Computed values

- RuAl (ruthenium aluminide) (space group Pm-3m), unsupported (111) film with a thickness of 0.43 nm, made, 5-atomic-layer slab, Al termination on both surfaces, 300 K, current ∥ [10-1]: RPBE on rescaled r2SCAN geometries (remark: not checked against measurements; functionals differ widely on its moments) ballistic conductance per unit width at E − E_F = -0.2 eV 4.58 G₀/nm, ballistic conductance per unit width at E − E_F = -0.1 eV 4.11 G₀/nm, ballistic conductance per unit width at E − E_F = +0.1 eV 5.33 G₀/nm, ballistic conductance per unit width at E − E_F = +0.2 eV 5.70 G₀/nm
- Ru (ruthenium metal) (space group P63/mmc), unsupported (10-10) film with a thickness of 0.7 nm, made, 6-layer slab, Ru-terminated on both sides with an as-cut outer interlayer spacing of 0.78 Å, ordered Cl adlayer on the top surface at 8.7 atoms/nm², transport along [1-210] at 300 K: PBEsol on rescaled r2SCAN geometries (remark: not checked against measurements; functionals differ widely on its moments; the adsorbed atoms are so close that they probably repel and overlap) ballistic conductance per unit width 12.9 G₀/nm, ballistic conductance per unit cross-sectional area 1.43 ×10¹⁵ S/m², specific ballistic conductance (G/A) divided by its bulk value 0.971, ratio of electrical conductivity to that of the bulk for a common constant relaxation time 0.579, fraction of the adsorbate-free film's ballistic conductance along the same lattice direction 0.759
- NiSi (nickel monosilicide) (space group Pnma), unsupported (001) film with a thickness of 0.84 nm, made, conduction along [010] at 300 K, slab of 12 atomic layers cleaved to leave Si 0.59 Å above the underlying Ni plane on each face, ordered array of 5.9 H adatoms per nm² on the upper face: PBEsol on rescaled r2SCAN geometries (remark: not checked against measurements) ballistic conductance per unit width at E − E_F = -0.2 eV 5.87 G₀/nm, ballistic conductance per unit width at E − E_F = -0.1 eV 6.40 G₀/nm, ballistic conductance per unit width at E − E_F = +0.1 eV 5.54 G₀/nm, ballistic conductance per unit width at E − E_F = +0.2 eV 5.31 G₀/nm
- Rh (metallic rhodium) (space group Fm-3m), unsupported (100) film with a thickness of 1.33 nm, made, at 300 K, for charge transport in the [001] direction in a slab of 7 atomic planes: PBEsol on rescaled r2SCAN geometries (remark: not checked against measurements) ballistic conductance per unit width at E − E_F = -0.2 eV 33.7 G₀/nm, ballistic conductance per unit width at E − E_F = -0.1 eV 33.2 G₀/nm, ballistic conductance per unit width at E − E_F = +0.1 eV 33.1 G₀/nm, ballistic conductance per unit width at E − E_F = +0.2 eV 33.8 G₀/nm
- NiAl (nickel monoaluminide) (space group Pm-3m), unsupported (110) film with a thickness of 0.81 nm, made, at 300 K, for charge transport in the [001] direction in a slab of 4 atomic planes: r²SCAN (remark: not checked against measurements) ballistic conductance per unit width at E − E_F = -0.2 eV 10.8 G₀/nm, ballistic conductance per unit width at E − E_F = -0.1 eV 11.0 G₀/nm, ballistic conductance per unit width at E − E_F = +0.1 eV 10.2 G₀/nm, ballistic conductance per unit width at E − E_F = +0.2 eV 9.91 G₀/nm
- CoSi2 (cobalt disilicide) (space group Fm-3m), unsupported (111) film with a thickness of 3.07 nm, made, conduction along [1-21] at 300 K, slab of 30 atomic layers cleaved to leave Si 0.77 Å above the underlying Co plane on each face, ordered array of 8.2 F adatoms per nm² on the upper face: RPBE on rescaled r2SCAN geometries (remark: not checked against measurements) ballistic conductance per unit width at E − E_F = -0.2 eV 30.5 G₀/nm, ballistic conductance per unit width at E − E_F = -0.1 eV 29.8 G₀/nm, ballistic conductance per unit width at E − E_F = +0.1 eV 25.8 G₀/nm, ballistic conductance per unit width at E − E_F = +0.2 eV 23.5 G₀/nm
- CoAl (cobalt aluminide) (space group Pm-3m), unsupported (111) film with a thickness of 1.87 nm, made, 23-atomic-layer slab, Al termination on both surfaces, 300 K, current ∥ [1-21]: RPBE on rescaled PBEsol geometries (remark: not checked against measurements) ballistic conductance per unit width at E − E_F = -0.2 eV 11.5 G₀/nm, ballistic conductance per unit width at E − E_F = -0.1 eV 11.3 G₀/nm, ballistic conductance per unit width at E − E_F = +0.1 eV 11.1 G₀/nm, ballistic conductance per unit width at E − E_F = +0.2 eV 10.5 G₀/nm
- Ir (iridium) (space group Fm-3m), unsupported (111) film with a thickness of 0.67 nm, made, 3-atomic-layer slab, ordered O adsorption on the top side at a coverage of 7.8 × 10¹⁴ atoms/cm², conduction along [1-21] at 300 K: RPBE on rescaled r2SCAN geometries (remark: not checked against measurements; functionals differ widely on its moments) ballistic conductance per unit width at E − E_F = -0.2 eV 13.0 G₀/nm, ballistic conductance per unit width at E − E_F = -0.1 eV 13.0 G₀/nm, ballistic conductance per unit width at E − E_F = +0.1 eV 14.2 G₀/nm, ballistic conductance per unit width at E − E_F = +0.2 eV 11.8 G₀/nm
- TaP (space group I41md), free-standing 2.28 nm thick (001) film, 16 atomic layers, unlike faces with the top one Ta-terminated, 300 K, current along the less conductive in-plane <100> axis: r²SCAN (remark: not checked against measurements; magnetic here, unlike the bulk, perhaps spuriously; functionals differ widely on its moments) ballistic conductance per unit width 7.21 G₀/nm, ballistic conductance per unit cross-sectional area 0.245 ×10¹⁵ S/m², specific ballistic conductance (G/A) divided by its bulk value 4.80, ratio of electrical conductivity to that of the bulk for a common constant relaxation time 3.33, relative contribution of the majority spin channel to the total ballistic conductance 51 %
- MoSi2 (space group I4/mmm), free-standing 0.78 nm thick (001) film, 6 atomic layers, both faces Si-terminated and cut 1.29 Å above the next Mo layer, with 9.7 H atoms/nm² adsorbed in an ordered layer on the top face, 300 K, current along [110]: PBEsol on rescaled r2SCAN geometries (remark: not checked against measurements) ballistic conductance per unit width 7.17 G₀/nm, ballistic conductance per unit cross-sectional area 0.712 ×10¹⁵ S/m², specific ballistic conductance (G/A) divided by its bulk value 5.85, ratio of electrical conductivity to that of the bulk for a common constant relaxation time 3.67
- W (space group Im-3m), free-standing 3.02 nm thick (111) film, 33 atomic layers, 300 K, current along [1-21]: PBEsol + non-self-consistent spin-orbit coupling on rescaled r2SCAN geometries (remark: not checked against measurements) ballistic conductance per unit width at E − E_F = -0.2 eV 16.7 G₀/nm, ballistic conductance per unit width at E − E_F = -0.1 eV 14.4 G₀/nm, ballistic conductance per unit width at E − E_F = +0.1 eV 13.5 G₀/nm, ballistic conductance per unit width at E − E_F = +0.2 eV 15.0 G₀/nm
- Mo2N (space group I41/amd), free-standing 0.4 nm thick (001) film, 6 atomic layers, 300 K, current along the less conductive in-plane <100> axis: PBEsol on rescaled r2SCAN geometries (remark: not checked against measurements) ballistic conductance per unit width at E − E_F = -0.2 eV 1.68 G₀/nm, ballistic conductance per unit width at E − E_F = -0.1 eV 1.26 G₀/nm, ballistic conductance per unit width at E − E_F = +0.1 eV 2.57 G₀/nm, ballistic conductance per unit width at E − E_F = +0.2 eV 2.55 G₀/nm
- Mo (space group Im-3m), free-standing 0.67 nm thick (110) film, 3 atomic layers, with 7.1 H atoms/nm² adsorbed in an ordered layer on the top face, 300 K, current along [1-1-1]: RPBE on rescaled r2SCAN geometries (remark: not checked against measurements) ballistic conductance per unit width 11.8 G₀/nm, ballistic conductance per unit cross-sectional area 1.35 ×10¹⁵ S/m², specific ballistic conductance (G/A) divided by its bulk value 1.11, ratio of electrical conductivity to that of the bulk for a common constant relaxation time 0.728, fraction of the adsorbate-free film's ballistic conductance along the same lattice direction 0.860
- Os (osmium) (space group P63/mmc), unsupported (10-10) film with a thickness of 0.71 nm, made, 6 atomic layers, both surfaces Os-terminated and cleaved 0.79 Å above the next layer, T = 300 K, transport along [0001]: PBEsol on rescaled r2SCAN geometries (remark: not checked against measurements; functionals differ widely on its moments) ballistic conductance per unit width at E − E_F = -0.2 eV 11.0 G₀/nm, ballistic conductance per unit width at E − E_F = -0.1 eV 12.4 G₀/nm, ballistic conductance per unit width at E − E_F = +0.1 eV 11.7 G₀/nm, ballistic conductance per unit width at E − E_F = +0.2 eV 10.7 G₀/nm
- NbSi2 (niobium disilicide) (space group P6222), unsupported (0001) film with a thickness of 0.44 nm, made, at 300 K, for charge transport in the [10-10] direction in a slab of 2 atomic planes: PBEsol + non-self-consistent spin-orbit coupling on rescaled r2SCAN geometries (remark: not checked against measurements) ballistic conductance per unit width 4.34 G₀/nm, ballistic conductance per unit cross-sectional area 0.768 ×10¹⁵ S/m², specific ballistic conductance (G/A) divided by its bulk value 2.20, ratio of electrical conductivity to that of the bulk for a common constant relaxation time 2.88
- WSi2 (tungsten disilicide) (space group I4/mmm), unsupported (001) film with a thickness of 1.17 nm, made, 9-atomic-layer slab, both surfaces Si-terminated, unrelaxed spacing of 1.29 Å to the subsurface W layer, T = 300 K, transport along [110]: PBEsol + non-self-consistent spin-orbit coupling on rescaled r2SCAN geometries (remark: not checked against measurements) ballistic conductance per unit width at E − E_F = -0.2 eV 6.62 G₀/nm, ballistic conductance per unit width at E − E_F = -0.1 eV 5.11 G₀/nm, ballistic conductance per unit width at E − E_F = +0.1 eV 7.21 G₀/nm, ballistic conductance per unit width at E − E_F = +0.2 eV 7.27 G₀/nm
- Cu (copper) (space group Fm-3m), unsupported (111) film with a thickness of 3.92 nm, made, at 300 K, for charge transport in the [10-1] direction in a slab of 19 atomic planes: r²SCAN (remark: not checked against measurements) ballistic conductance per unit width at E − E_F = -0.2 eV 57.9 G₀/nm, ballistic conductance per unit width at E − E_F = -0.1 eV 58.3 G₀/nm, ballistic conductance per unit width at E − E_F = +0.1 eV 59.1 G₀/nm, ballistic conductance per unit width at E − E_F = +0.2 eV 59.2 G₀/nm
- CoSi (cobalt monosilicide) (space group P213), unsupported (110) film with a thickness of 0.62 nm, made, [001] transport at 300 K, slab of 12 atomic layers with two silicon-terminated surfaces, each cleaved 0.58 Å above the subsurface Co/Si layer: r²SCAN (remark: not checked against measurements; magnetic here, unlike the bulk, perhaps spuriously; functionals differ widely on its moments) ballistic conductance per unit width 1.76 G₀/nm, ballistic conductance per unit cross-sectional area 0.220 ×10¹⁵ S/m², specific ballistic conductance (G/A) divided by its bulk value 3.35, ratio of electrical conductivity to that of the bulk for a common constant relaxation time 7.53, relative contribution of the majority spin channel to the total ballistic conductance 100 %
- WC (tungsten carbide) (space group P-6m2), unsupported (0001) film with a thickness of 0.99 nm, made, 7-atomic-layer slab, W termination on both surfaces, 300 K, current ∥ [1-100]: r²SCAN (remark: not checked against measurements) ballistic conductance per unit width at E − E_F = -0.2 eV 6.43 G₀/nm, ballistic conductance per unit width at E − E_F = -0.1 eV 6.40 G₀/nm, ballistic conductance per unit width at E − E_F = +0.1 eV 5.44 G₀/nm, ballistic conductance per unit width at E − E_F = +0.2 eV 4.59 G₀/nm
- MoP (molybdenum phosphide) (space group P-6m2), unsupported (10-10) film with a thickness of 0.84 nm, made, 6-atomic-layer slab, asymmetrically terminated, topmost layer P, 300 K, J ∥ [0001]: PBEsol on rescaled r2SCAN geometries (remark: not checked against measurements) ballistic conductance per unit width at E − E_F = -0.2 eV 8.75 G₀/nm, ballistic conductance per unit width at E − E_F = -0.1 eV 9.83 G₀/nm, ballistic conductance per unit width at E − E_F = +0.1 eV 7.35 G₀/nm, ballistic conductance per unit width at E − E_F = +0.2 eV 5.92 G₀/nm
- Au (gold) (space group Fm-3m), unsupported (100) film with a thickness of 3.1 nm, made, at 300 K, for charge transport in the [001] direction in a slab of 15 atomic planes: RPBE on rescaled r2SCAN geometries (remark: not checked against measurements) ballistic conductance per unit width 33.3 G₀/nm, ballistic conductance per unit cross-sectional area 0.819 ×10¹⁵ S/m², specific ballistic conductance (G/A) divided by its bulk value 0.977, ratio of electrical conductivity to that of the bulk for a common constant relaxation time 0.949
- NiSi2 (space group Fm-3m), free-standing 3.05 nm thick (110) film, 16 atomic layers, 300 K, current along [001]: r²SCAN (remark: not checked against measurements) ballistic conductance per unit width at E − E_F = -0.2 eV 16.6 G₀/nm, ballistic conductance per unit width at E − E_F = -0.1 eV 18.0 G₀/nm, ballistic conductance per unit width at E − E_F = +0.1 eV 20.0 G₀/nm, ballistic conductance per unit width at E − E_F = +0.2 eV 21.6 G₀/nm
- Mo3Al (space group Pm-3n), unsupported (111) film with a thickness of 0.75 nm, made, 11-atomic-layer slab, Al termination on both surfaces, 300 K, current ∥ [10-1]: r²SCAN (remark: not checked against measurements; very sensitive to the Fermi level) ballistic conductance per unit width 1.91 G₀/nm, ballistic conductance per unit cross-sectional area 0.197 ×10¹⁵ S/m², specific ballistic conductance (G/A) divided by its bulk value 0.397, ratio of electrical conductivity to that of the bulk for a common constant relaxation time 0.104
- RhAl (rhodium aluminide) (space group Pm-3m), unsupported (110) film with a thickness of 1.05 nm, made, at 300 K, for charge transport in the [001] direction in a slab of 5 atomic planes: RPBE on rescaled r2SCAN geometries (remark: not checked against measurements) ballistic conductance per unit width at E − E_F = -0.2 eV 8.94 G₀/nm, ballistic conductance per unit width at E − E_F = -0.1 eV 8.75 G₀/nm, ballistic conductance per unit width at E − E_F = +0.1 eV 9.08 G₀/nm, ballistic conductance per unit width at E − E_F = +0.2 eV 9.13 G₀/nm